DFT results

Within LDA, IrCoSi₂ (Pmn2₁, #31) (using the IrPtSi₂ cell parameters) is found to have a calculated energy band gap of 0.00 eV.